Simulation summary

According to r2SCAN+rVV10, tetragonal AgAuGa₂Te₄ (I4̄) (temperature: 300) has a κL along the highest-κ direction at 300 K (r2SCAN, BTE) of 0.58 W/m·K, a directionally averaged lattice thermal conductivity κl at 300 K for a monoisotopic composition (Peierls–Boltzmann equation, r2SCAN) of 0.56 W/m·K, a r2SCAN BTE 4ph share of heat-carrying phonon scattering at T = 300 K of 33.8 %, a phonon mean free path at which the normalized cumulative κL reaches 0.5 (BTE with r2SCAN, T = 300 K) of 6.9 nm, a BTE-calculated LTC along the a axis at 300 K using r2SCAN of 0.58 W/m·K and a lattice contribution to the thermal conductivity along b at 300 K (Boltzmann transport, r2SCAN meta-GGA) of 0.58 W/m·K.